Calculated properties

1. BiSbSe₃, neutral Se monovacancy (VSe) (next to 2 Bi and 1 Sb) in a sheet, 20-atom supercell: PBE electron affinity 4.7 eV
2. orthorhombic LuAlB₄ [Cmmm, #65]: r2SCAN (remark: doubtful) density of states within about 0.4 eV of the Fermi level 0.112 states/eV per atom